{"formula": "Sc3Pt2Ag3", "sg": "#189", "case": "(10-10) slab, 6.3 Å film", "xc": "GGA-PBEsol", "work function [eV]": 3.7}
{"formula": "V6Mo", "sg": "#12", "xc": "GGA-PBEsol", "lowest zone-center optical phonon frequency (negative if imaginary) [1/cm]": 187.8}
{"formula": "zinc orthotitanate", "sg": "#227", "case": "point defect V_Zn×, 28-atom cell, from the pure elements", "xc": "PET-OMat-S (machine-learned potential)", "formation energy E_f [eV]": 5.1}
{"formula": "Zr2Ti2Al3", "sg": "#65", "xc": "PBEsol+DMFT", "largest long-lived d-shell local moment in the paramagnetic state [μB]": 0.227, "largest instantaneous d-shell magnetic moment [μB]": 1.643, "effective mass enhancement": 1.161}